First-principles data

crystal  space group  case  functional  result
Nb4SnC2P  P-6m2  (11-20) surface, 8.1 Å film  mBEEF  D(E) averaged from about 0.2 eV below to about 0.2 eV above E_F 0.618 states/eV per atom
orthorhombic FeCoSi  Pnma, no. 62  (010) slab, 7.4 Å thin film  DFT (LDA)  D(E) averaged from about 0.2 eV below to about 0.2 eV above E_F 1.030 states/eV per atom; spin polarization around the Fermi energy -33.12 %; largest local magnetic moment (spin contribution) 2.234 μ_B